Computed values

Ni5Ir4 in I4/mmm, (301) surface
functional: r²SCAN
remark: on (301), O next to Ir, H to Ir and Ni
energy of dissociatively adsorbed H$_2$O with adjacent fragments, using the r²SCAN functional: -0.50 eV

ScHf2Sb in I-4, (110) surface
functional: r²SCAN
remark: on (110), next to Hf and Sc
energy of dissociatively adsorbed H$_2$O with adjacent fragments, using the r²SCAN functional: -3.92 eV

Ca$_3$Au$_4$Ga$_4$ in Immm, no. 71, (121) face
functional: r²SCAN
remark: on (121), O next to Ca, H to Au and Ca
energy of dissociatively adsorbed H$_2$O with adjacent fragments, using the r²SCAN functional: -1.31 eV

ZrSi2-type titanium digermanide, (010) face
functional: r²SCAN
remark: on the Ti side of (010), next to Ti
energy of dissociatively adsorbed H$_2$O with adjacent fragments, using the r²SCAN functional: -1.09 eV

Y$_2$NiIn$_2$Sn$_4$ in Cmmm, no. 65, (010) face
functional: r²SCAN
remark: on the Y side of (010), nearest to Y
energy of dissociatively adsorbed H$_2$O with adjacent fragments, using the r²SCAN functional: -1.59 eV

Zr$_6$N$_5$ in C2/m, no. 12, (131) face
functional: r²SCAN
remark: on (131), next to Zr
energy of dissociatively adsorbed H$_2$O with adjacent fragments, using the r²SCAN functional: -2.53 eV